First-principles data

Nb3V4Sn2 (P-3m1)
functional: PET-MAD-S 1.6 (machine-learned potential)
compression modulus: 142 GPa

Pt4 Se5 Te5 Ti1 (P3m1)
functional: rVV10
a-axis length: 3.945 Å
length of lattice vector c: 27.45 Å